Computed values

We ran LDA on a nanosheet of Bi5Sb3S6Se6 (remark: doubtful: it includes the strain energy of another functional's geometry) and found that its mixing enthalpy ΔH_mix with respect to Bi4S3Se3 and Sb4S3Se3 in the same 2D structure is 1.685 meV per atom.